First-principles data

transition-state theory on rev-vdW-DF2//r2SCAN+rVV10 gives the reaction O-H* + MoCl5 → O-MoCl4* + HCl at a full inhibitor layer of (tert-butyl)(dimethylamino)dimethylsilane (bound by SiMe2(tBu)(NMe2) + H* → SiC6H15* + C2H7N; 2.1 per nm²), less one molecule per cell, on amorphous SiO2 with 4.1 OH per 100 Å² of surface (1.45 nm² surface unit cell, gas-phase pressure of 10 Pa) (remark: not checked against measurements; one patch of a glass that a learned potential made; the slab has a lower form; with estimated vibrations) a log10 of the net rate per site in s⁻¹ at 250 °C, ignoring competing reactions of -3.0, a log10 of the net rate per site in s⁻¹ at 400 °C, ignoring competing reactions of -2.6 and a log10 of the net rate per site in s⁻¹ at 550 °C, ignoring competing reactions of -2.2.
HSE06 ΔSCF on r2SCAN geometries gives an In atom (neighbours O at 2.09, 2.10, 2.10, 2.12 and 2.15 Å; nearest metal Zn at 3.19 Å; 2.67 Å from the defect) at interstitial H (charge +1; as a hydroxyl; nearest metals Ga at 2.5 Å, In at 2.7 Å, In at 2.7 Å, In at 2.8 Å and Zn at 3.1 Å) in low-density amorphous structure of InGaZnO4 at 5.53 grams per cubic centimetre (remark: not checked against measurements; a learned potential made the glass; without the cell's charged background, about 0.2 eV higher per unit of positive charge) a ΔBE(In 3d) relative to the In mean in the defect-free film of 0.14 eV.
HSE06 ΔSCF on r2SCAN geometries gives the Ru_i defect in alpha-Al2O3 [R-3c, rhombohedral] (charge +2, atom: O with 4 Al at 1.89 to 2.07 Å and 1 Ru at 2.05 Å, 2.0 Å from the defect) (remark: such values missed their lab check) a ΔBE(O 1s) vs. defect-free bulk of 1.28 eV.
PBEsol ΔSCF on HSE06 geometries gives a Si atom (bonded to 2 O at 1.65 to 1.66 Å and 2 Si at 2.31 to 2.35 Å; 0.7 Å from the defect's centre; 0.9 Å into the Si from the interface) at a regular Si-Si bond with added F (charge -1; 0.4 Å into the Si from the interface) in a stack of Si(001)–SiO2 interface model 3 (remark: atoms' shifts narrowly missed their lab check; one small model of the interface; the passivant doesn't stay bonded at the defect; the named bond stays whole, and another breaks; the frozen core made Si's shifts 12% too large in test molecules) a Si 2p CLS vs. the average BE inside defect-free Si of 1.21 eV, an initial-state contribution to the Si 2p core-level shift relative to the mean line position inside the defect-free Si of 0.54 eV and a screening contribution to the Si 2p binding-energy shift with respect to the average inside the silicon without the defect of 0.67 eV.
HSE06 gives F on O's site next to a vacancy of O in monoclinic HfO2 [P21/c] (in the lowest form on its migration path) (remark: the pair may not be bound; a rival form or path lies close; not checked against measurements) a minimum principal component of the elastic dipole tensor, charge state +3, Fermi level at the valence band maximum (positive for expansion) of -7.8 eV, a P2 (principal elastic dipole components ordered P1 ≤ P2 ≤ P3, positive = expansive), q = +3, EF = E_VBM of 4.9 eV and a highest principal component of the elastic dipole tensor, P_max (charge state +3, Fermi level at the valence band maximum, positive for expansion of the host) of 9.2 eV.
transition-state theory with Eckart tunneling on PBE0-D3(BJ)//ωB97X-D3(BJ) gives Rh(acac)(CO) + CH4 → RhH(acac)(CH3)(CO) (gas-phase oxidative addition) (acac: acetylacetonate) (remark: the same calculation in ωB97M-V missed its lab check on rates; overstated, as the saddle lies below the reactants; may be far slower at low pressure) a log10(k∞/cm³ molecule⁻¹ s⁻¹) at 100 °C of -10.0, a log10(k∞/cm³ molecule⁻¹ s⁻¹) at 200 °C of -10.6, a log10(k∞/cm³ molecule⁻¹ s⁻¹) at 300 °C of -11.0 and a log10(k∞/cm³ molecule⁻¹ s⁻¹) at 400 °C of -11.2.
LC-ωPBE-D3(BJ)/SMD//B3LYP-D4 predicts that hydrolysis of the Si-O bond in SiF3-OB(OH)2 (a borosilicate glass cluster model) by water in aqueous solution (+3 explicit H2O, pure H2O, associative) (remark: this method missed its lab check) has a relative free energy of the product complex (PC) at 25 °C, with the sum of the isolated reactants set to zero of -2.4 kJ mol⁻¹.
r2SCAN+rVV10 gives SiMe2(NMe2)2 adsorbed on bare Ni(111) (coverage 1.20 × 10¹⁴ cm⁻², molecular state) (remark: this method missed its lab check) a binding energy to the surface (negative if bound) of -1.59 eV.
r2SCAN on r2SCAN+rVV10 geometries predicts that a C atom (bonded to N and 2 C, and to Ru of the surface; C-N 1.38 Å, C-C 1.42 to 1.46 Å, C-surface Ru 2.19 Å) of intact adsorbed benzotriazole on pristine ruthenium (0001) substrate (adsorbate coverage of 0.99 per nm²) has a Bader effective charge of carbon in the ground state of 0.32 e, a Bader charge on core-ionised C, counting the hole's positive charge of -0.82 e and a Bader electron gain ΔN of the adsorbate in response to core ionization (overestimates the transferred charge) of 0.91.
rev-vdW-DF2//r2SCAN+rVV10 gives tricarbonyl(trimethylenemethane)ruthenium adsorbed on a full inhibitor layer of butylphosphonic acid (bound by BuPO3H2 → PC4H10O3* + H*; 3.8 per nm²), less one molecule per cell, on clean C54-TiSi2(001) surface (cell footprint 1.57 nm²) (remark: not checked against measurements; the slab has a lower form) a molecular ΔE_ads (negative for binding) of -0.65 eV.
PBEsol gives wurtzite-type Al0.75Sc0.25N with indium substituted on 16.7% of the cation sites (zero external stress, random alloy modelled by one Al28Sc12In8N48 SQS) a static dielectric tensor component ε11 = ε22 at constant strain (3 ∥ c) of 10.18 and a static dielectric constant parallel to c at constant strain, ε∥^S of 12.90.
RPBE gives N at the Σ17 (530)[001] symmetrical tilt grain boundary in body-centred cubic Mo (Γ = 1/0.87 atoms/nm²) (remark: only its sign in r2SCAN was checked against measurements) a Rice-Wang embrittlement energy per solute atom, signed negative for embrittlers and positive for cohesion enhancers, solute not redistributed after cleavage of -0.82 eV.